Calculated properties

compound; symmetry; system; theory; remark; result
Ga2AlSb3; Cm; -; r2SCAN meta-GGA; -; mean distance from Ga to its 4 nearest neighbours 2.660 Å
CdZn2S2Te; P3m1; -; PET-OMat-S (machine-learned potential); -; bulk modulus 51 GPa
Ge6SiC; R3m; -0.5% uniaxial strain parallel to [0001]; DFT (PBEsol); without LO-TO splitting; highest zone-center phonon 733 cm-1
CoRuAg; I4mm; -; PET-OMat-S (machine-learned potential); -; lowest optical phonon at the zone centre (negative if imaginary) 101.5 cm⁻¹
Ta5Fe; P4/mmm; biaxially strained by +2.4% in the (100) plane; DFT-LDA; -; magnetic moment 0.0 μB/atom
CdIn2Te2Se2; C2; -; HSE06 hybrid DFT; -; lowest optical phonon at the zone centre (negative if imaginary) 49.32 cm⁻¹
ordered ZrRhAs0.5P0.5; P-4m2; -; DFT (PBEsol); -; formation energy -1.1 eV/atom
VSe; P63/mmc; biaxially strained by -1.6% in the (0001) plane; r2SCAN meta-GGA; "not the ground state; without LO-TO splitting"; highest zone-center phonon 253 cm-1
L12 Fe3Ga; Pm-3m; +3% shear strain between [001] and [110]; r2SCAN meta-GGA; -; magnetic moment 1.8 μB/atom
ZnPbP2; I-42d; -; SevenNet-l3i5+D3(BJ) (machine-learned potential); -; formation energy 0.1 eV/atom
Ca2CdNi2; Immm; -; r2SCAN meta-GGA; -; volume 21 Å³/atom
HgBe5S3Se3; P3m1; -; DFT (PBEsol); without LO-TO splitting; highest zone-center phonon 626 cm-1
Sr2ZnO2I2; C2/m; -; r2SCAN meta-GGA; -; "lowest optical phonon at the zone centre (negative if imaginary) 52.41 cm⁻¹; mean electronic relative permittivity 3.953; long-wavelength refractive index (mean over directions) 1.988"
ZnPb4S2Te3; R3m; -; SCAN+rVV10; -; hole mass (harmonic mean over directions) 0.818 m_e
Nb3VSe10; Pm; -; rVV10; -; lowest optical phonon at the zone centre (negative if imaginary) 31.82 cm⁻¹
PtNiS4; P2/m; -; vdW-DF-C09; doubtful: it relaxed to a cell whose proportions differ from the given one's by over 8%; density of states within about 0.2 eV of the Fermi level 0.401 states/eV per atom